Computed values

Calculations on a single Cu adatom on Al(111) with r²SCAN+rVV10 yield a closest Al separation at the diffusion saddle point (lowest-barrier hop) of 2.33 Å, a perpendicular height at the transition state for the most favourable hop, referenced to the clean surface's highest atom of 1.60 Å and a size of the adatom's Hirshfeld spin moment at the activated state of the easiest hop of 0.00 Bohr magnetons.